Simulation summary

Crystal & Space group & Case & Theory & Remark & Result \\
\hline
palladium trifluoride & R$\bar{3}$c, no. 167 & - & MACE-MPA-0 (machine-learned potential) & - & lowest zone-centre optic mode frequency (negative when imaginary) 93.99 cm^-1 \\
YSc$_{2}$AlN$_{4}$ & Pmmm, no. 47 & - & HSE06 & - & lowest zone-centre optic mode frequency (negative when imaginary) -184.0 cm^-1 \\
K$_{2}$TlVSe$_{4}$ & I$\bar{4}$2m, no. 121 & - & PET-OMat-S+D3(BJ) (machine-learned potential) & - & lowest zone-centre optic mode frequency (negative when imaginary) 40.32 cm^-1 \\
W$_{5}$Ti$_{3}$ & P$\bar{4}$m2, no. 115 & - & PET-MAD-S 1.6 (machine-learned potential) & - & lowest zone-centre optic mode frequency (negative when imaginary) 90.49 cm^-1 \\
Lu$_{3}$CuO$_{6}$ & P$\bar{1}$, no. 2 & +3% [100] uniaxial strain, lateral dimensions fixed & MACE-MPA-0 (machine-learned potential) & - & lowest zone-centre optic mode frequency (negative when imaginary) 73.65 cm^-1 \\
La$_{3}$Se$_{2}$SF$_{3}$ & R32, no. 155 & - & PBEsol & - & lowest zone-centre optic mode frequency (negative when imaginary) 94.04 cm^-1 \\
RbCsSc$_{2}$Se$_{4}$ & P$\bar{6}$m2, no. 187 & - & PBEsol & - & lowest zone-centre optic mode frequency (negative when imaginary) 41.88 cm^-1; ε$_{∞}$ (isotropic average) 6.820; long-wavelength refractive index n$_{∞}$ averaged over polarisation directions 2.611; birefringence (n$_{e}$ − n$_{o}$) -0.374 \\
copper iron selenide & P$\bar{4}$m2, no. 115 & - & r2SCAN+rVV10 & not the ground state & lowest zone-centre optic mode frequency (negative when imaginary) 103.3 cm^-1 \\